Computed values

Within r2SCAN, fluorine in an interstitial position in TiTaN₂ (space group I4₁/amd) (most stable site, F next to 1 Ti and 2 Ta and 4 N, host N displaced off the lattice sites) (remark: the real crystal is probably full of vacancies, unlike this ideal one) is found to have a vibrational energy ħω of F in the fixed host (lowest of three modes) of 49 meV, a vibrational energy ħω of F in the fixed host (middle of three modes) of 50 meV and a vibrational energy ħω of F in the fixed host (highest of three modes) of 59 meV.